Calculated properties

## ZnIr₇ in Fm3̄m, neutral Zn antisite on the Ir site (ZnIr) (next to 12 Ir), simulation box of 32 atoms
HSE06 results
density of electronic states g(E) within roughly 0.4 eV on either side of the Fermi level: 0.509 states/eV per atom

## Nb2Pd9Sb in P4/mmm, Mn substituting for Nb, 1 in 4
r²SCAN results
density of electronic states g(E) within roughly 0.4 eV on either side of the Fermi level: 0.457 states/eV per atom
spin polarization ratio near the Fermi energy: 0.44 %
total spin magnetic moment of the cell: 4.832 μ_B
maximum spin magnetic moment on a single atom: 4.394 μ_B

## Nb3Mo5CN7 in Pm
optB88-vdW results
density of electronic states g(E) within roughly 0.4 eV on either side of the Fermi level: 0.309 states/eV per atom

## CaPt2Au4 in I4/mmm
LDA results
density of electronic states g(E) within roughly 0.4 eV on either side of the Fermi level: 0.443 states/eV per atom

## Ga₄Mg₂Ca₃ in C2/m
HSE06 results
density of electronic states g(E) within roughly 0.4 eV on either side of the Fermi level: 0.371 states/eV per atom

## Cu₈USc₃Si₈ in I4mm
PBEsol results
density of electronic states g(E) within roughly 0.4 eV on either side of the Fermi level: 0.607 states/eV per atom
spin polarization ratio near the Fermi energy: 43.04 %
maximum spin magnetic moment on a single atom: 1.648 μ_B
UCu₂Si₂–ScCu₂Si₂ mixing energy (P4/nmm endmembers as reference): 8.470 meV atom⁻¹

## Pt₄VSSe₉ in P3m1
vdW-DF-C09 results
density of electronic states g(E) within roughly 0.4 eV on either side of the Fermi level: 0.324 states/eV per atom
spin polarization ratio near the Fermi energy: 51.76 %
maximum spin magnetic moment on a single atom: 1.600 μ_B

## Al₂CoFe in P4/mmm, Pt atom occupying a Co lattice site (PtCo), 1 in every 8 substituted
MS-PBEl results
density of electronic states g(E) within roughly 0.4 eV on either side of the Fermi level: 0.695 states/eV per atom
total spin magnetic moment of the cell: 0.002 μ_B
maximum spin magnetic moment on a single atom: 0.012 μ_B